First-principles data

1. amorphous In-Ga-Zn-O (In:Ga:Zn = 1:4:1), Ga atom (neighbours O at 1.78, 1.93 and 2.11 Å; nearest metal Ga at 2.99 Å; 2.85 Å from the defect) with the most spin in its sphere at an O vacancy holding one H (charge 0; as H on metal; the missing O was bonded to 1 In and 2 Ga; nearest metals Ga at 1.7 Å, In at 2.2 Å, Ga at 2.9 Å, Ga at 3.2 Å and Ga at 3.6 Å): r²SCAN (remark: not checked against measurements; a learned potential made the glass; it may ionize in a larger cell; this method's Ga and In couplings were 30 to 70% too small in two measured radicals; the isotropic part lacks core polarization; this form is never the stable one in HSE06) Ga-69 isotropic HFCC 3105 MHz, gallium-69 principal hyperfine value of least magnitude 3052 MHz, ⁶⁹Ga hyperfine coupling A<sub>yy</sub> (intermediate-magnitude principal value) 3056 MHz, gallium-69 principal hyperfine parameter A of largest magnitude 3208 MHz
2. amorphous Ga-Zn-O with Ga:Zn = 5:1, Ga atom (neighbours O at 1.87, 1.89, 1.99, 2.04 and 2.09 Å; nearest metal Ga at 2.80 Å; 2.22 Å from the defect) at an O vacancy holding two H (charge +1; as two H on metals; the missing O was bonded to 2 Ga and 1 Zn; nearest metals Ga at 1.8 Å, Ga at 2.2 Å, Zn at 2.3 Å, Ga at 2.9 Å and Ga at 3.2 Å): LAK on r²SCAN geometries (remark: a learned potential made the glass; the structure isn't a minimum in HSE06; the isotropic part lacks core polarization; this form is never the stable one in HSE06) Ga-69 isotropic HFCC -16.6 MHz, gallium-69 principal hyperfine value of least magnitude -13.3 MHz, ⁶⁹Ga hyperfine coupling A<sub>yy</sub> (intermediate-magnitude principal value) -17.7 MHz, gallium-69 principal hyperfine parameter A of largest magnitude -18.7 MHz